r²SCAN+rVV10 predicts that HfSe4 in C2/c (no spin) has an average volume per atom of 26 Å³ per atom. DFT-r2SCAN predicts that Li2Mn3O(BO3)2 in Cc, #9 has an average volume per atom of 10 Å³ per atom.